DFT results

We ran DFT-r2SCAN on trigonal GaTl2LiF6 (P-3m1, No. 164) and found that its theoretical largest spacing between adjacent energy levels near the Fermi level is 5.323 eV and its theoretical HOMO-LUMO energy gap ΔEHL is 5.323 eV.
We ran HSEsol on YBiO2I2 (P4mm) and found that its theoretical bandgap is 2.55 eV.